Computed values

NiPt₃Ge₂Si₂ (Pm), +1.2% strain applied along the [010] axis / PBE (remark: doubtful) / energy relative to the unstrained cell 0.883 meV/atom
Zr₂Hf₃N₅ (Immm), under biaxial strain of -1% in the (100) plane / PBE / volume 11.7 Å³ per atom
Li4AuInGe2 (R-3m) / PBE / density of states within about 0.2 eV of the Fermi level 0.311 states/eV per atom
Bi₂Se₂Te, 2D form, both in-plane lattice constants changed by +1.6% / LDA / mean distance to the nearest neighbour 2.923 Å / height between the outermost atoms 7.087 Å / shortest distance from Se to its first shell of neighbours 2.852 Å / longest distance from Se to its first shell of neighbours 2.852 Å
NaLiClBr (R3m), -2.25% uniaxial strain along [0001] / GW (G₀W₀@PBE) / theoretical band gap 7.13 eV
2H-SnS2 (P-3m1), -1.6% biaxial strain in the (0001) plane / LDA / theoretical band gap 1.16 eV [experimental value: unstrained SnS2 (P-3m1): band gap 2.2 eV (298 K, direct)]
SnGe₃S₂Se₂ (Pm) / GLLB-SC / mean electron effective mass 0.40 electron masses
Sn₄AlInN₂ (P-6m2) / PBEsol (remark: doubtful) / density of states at the Fermi level 0.372 states/eV per atom
Mn₂Sc₃Si₃ (Cmcm) / PBE / volume 16.4 Å³ per atom
NiCoSi2 (P4/mmm), on the lattice of RuCoSi2 / PBE / density of states within about 0.2 eV of the Fermi level 0.651 states/eV per atom / mean Fermi velocity 3.813 10⁵ m/s
In2S3 (R-3c), +2% biaxial strain in the (10-10) plane, other dimensions held / PBE / energy relative to the unstrained cell 7.836 meV/atom / mean in-plane stress, positive in tension 2.706 GPa
cubic Cs3AlF6 (Fm-3m), +1% uniaxial strain along [110] / PBEsol / density 4.568 g/cm³ / mean distance to the nearest neighbour 2.209 Å / shortest distance from Cs to its first shell of neighbours 2.782 Å / longest distance from Cs to its first shell of neighbours 3.332 Å / mean transverse strain -0.424 %